LaMoN<sub>3</sub> (No. 161), (11-20) facet, half a plane of N termination above half a plane of N and N | DFT-r2SCAN | outer atoms move out from slab middle (N) -0.47 Å
hexagonal BN, Al atom occupying a B lattice site next to an Al atom occupying a B lattice site | DFT-HSE06 (remark: Al_B–Al_B(-1) has rearranged away from the named sites; some electrons of Al_B(-2) may be the host's own) | binding energy (positive if they attract) (Fermi level at the conduction band's bottom) 0.05 eV
Sr<sub>2</sub>In<sub>2</sub>O<sub>5</sub> (No. 12), Sr-on-In antisite | r²SCAN with HSE06 band edges (remark: further charges may be stable) | unpaired electrons (charge 0) 1 | unpaired electrons (charge -1) 0.00
CuC<sub>3</sub>NH<sub>4</sub>I (No. 2), O atom occupying a N lattice site, equilibrated with the crystal's decomposition phases | r²SCAN+rVV10 with HSE06 band edges (remark: further charges may be stable) | formation energy with Fermi level at valence band top (charge 0) 1.39 eV